DFT results

Ti$_3$Zn$_2$O$_8$ (P6$_3$mc), gap: HSE06, wavelength: 450, thickness: 500 by r2SCAN with independent particles and HSE06's gap, at 450 nm → index of refraction at λ = 450 nm (if hν is below the direct bandgap) 2.329, birefringence Δn at 450 nm for a photon energy below the direct gap 0.237